First-principles data

CaH₂ (110) surface (space group Fm3̄m, #225), 17.1 Å film; r2SCAN (remark: doubtful: it includes the strain energy of another functional's geometry); surface energy per unit area: 0.6 J m-2
ordered PtGe₀.₅Si₀.₅ (100) surface (space group Pmn2₁, #31), 3.6 Å film; LDA (remark: doubtful: it includes the strain energy of another functional's geometry); surface energy per unit area: 1.2 J m-2
PtCoO₂ (112̄0) surface (space group R3̄m, #166), 7.1 Å film; PBE; surface energy per unit area: 1.5 J m-2
Co (space group Fm-3m), (110) surface, 8.7 Å film; PBEsol (remark: doubtful: it includes the strain energy of another functional's geometry); surface energy per unit area: 2.9 J m-2; vs experiment: Co (Fm-3m): mean surface energy = 1.95 J/m² (solid-vapour, near melting point)
ordered Sc₀.₅Al₀.₅N (010) surface (space group Pna2₁, #33), 13.7 Å film; r2SCAN; surface energy per unit area: 1.9 J m-2
GaAlN2 (space group Pmn21), (100) surface, 4.8 Å film; PET-OMAD-S (machine-learned potential); surface energy per unit area: 2.2 J m-2
TeO2 (space group P43212), (001) surface, 7.4 Å film; PBEsol; surface energy per unit area: 0.2 J m-2
AgCu (110) surface (space group P4/nmm, #129), 4.0 Å film; r2SCAN; surface energy per unit area: 1.2 J m-2
HgIn₂ (100) surface (space group I4/mmm, #139), 8.6 Å film; PBEsol; surface energy per unit area: 0.5 J m-2
HgZnSeTe (space group R3m), (11-20) surface, 6.5 Å film; r2SCAN; surface energy per unit area: 0.3 J m-2
AuGaSeTe (112̄0) surface (space group R3m, #160), 8.6 Å film; PET-OMAD-S (machine-learned potential); surface energy per unit area: 0.1 J m-2
RuCuAl₂ (110) surface (space group P4/mmm, #123), 4.3 Å film; PET-OMAD-S (machine-learned potential); surface energy per unit area: 1.9 J m-2
In3PAs2 (space group P3m1), (11-20) surface, 4.3 Å film; PBE; surface energy per unit area: 0.4 J m-2
GdO (space group F-43m), (110) surface, 7.6 Å film; MACE-MPA-0 (machine-learned potential) (remark: not the ground state); surface energy per unit area: 0.6 J m-2
Al4P3As (space group Cm), (010) surface, 7.8 Å film; PBEsol; surface energy per unit area: 0.9 J m-2
ordered PbS₀.₆Se₀.₄ (112̄0) surface (space group R3̄m, #166), 8.5 Å film; LDA (remark: doubtful: it includes the strain energy of another functional's geometry); surface energy per unit area: 0.4 J m-2